{"compound": "Sr2CuO2Br", "space_group": "R-3m, No. 166", "system": "(11-20) surface, 4.0 Å film", "method": "HSEsol", "calculated energy gap [eV]": 2.96}
{"compound": "Sc2V3O8", "space_group": "C2/m", "system": "(100) surface, 14.9 Å film", "method": "PBEsol", "electronic DOS in a window of about ±0.2 eV centered on the Fermi energy [states/eV per atom]": 0.466, "spin polarisation of the electronic states near the Fermi level [%]": 79.94, "highest spin magnetic moment among all atomic sites [Bohr magnetons]": 1.377}
{"compound": "LaAuCuGa2", "space_group": "P4/nmm", "method": "SOGGA", "electronic DOS in a window of about ±0.2 eV centered on the Fermi energy [states/eV per atom]": 0.593}
{"compound": "IrSnSe", "space_group": "P21/c", "system": "(001) surface, 8.9 Å film", "method": "r2SCAN", "work function Φ [eV]": 4.81}
{"compound": "Au3Ag2Zn2", "space_group": "C2/m", "system": "(001) surface, 12.6 Å film", "method": "HISS", "work function Φ [eV]": 4.78}
{"compound": "ZrTiV2N4", "space_group": "R3m", "system": "Ni substituting for V (site 1 of 4), 25% Ni", "method": "PBEsol", "electronic DOS in a window of about ±0.4 eV centered on the Fermi energy [states/eV per atom]": 0.571, "spin polarisation of the electronic states near the Fermi level [%]": -11.73, "total magnetic moment per cell [Bohr magnetons]": 1.097, "highest spin magnetic moment among all atomic sites [Bohr magnetons]": 1.021}
{"compound": "YZn2Sn2", "space_group": "Cmcm, No. 63", "system": "(001) surface, 8.6 Å film", "method": "optPBE-vdW", "electronic DOS in a window of about ±0.2 eV centered on the Fermi energy [states/eV per atom]": 0.595}
{"compound": "Ge2As2Te5", "space_group": "P-3m1, No. 164", "system": "Cl_Te (next to 3 As), 5% Cl", "method": "HSE06", "calculated energy gap between occupied and unoccupied states [eV]": 0.000}
{"compound": "MgMoIr2", "space_group": "P4/mmm", "system": "Ru substituting for Ir, 1 in 16", "method": "PBEsol", "electronic DOS in a window of about ±0.4 eV centered on the Fermi energy [states/eV per atom]": 0.624}
{"compound": "Si4CGe3", "space_group": "P3m1, No. 156", "system": "B_C, 1 in 4", "method": "r2SCAN", "substitutional energy [eV]": -1.23}
{"compound": "CaZnIn4", "space_group": "Cmcm, No. 63", "system": "(110) surface, 4.3 Å film", "method": "HSE06", "work function Φ [eV]": 3.96}
{"compound": "Rh5Pt", "space_group": "P4/mmm, No. 123", "method": "r2SCAN", "unit-cell edge length a [Å]": 2.705, "unit-cell parameter c [Å]": 11.51, "ρ [g cm⁻³]": 14.00, "⟨d_NN⟩ [Å]": 2.681, "minimum interatomic distance [Å]": 2.671}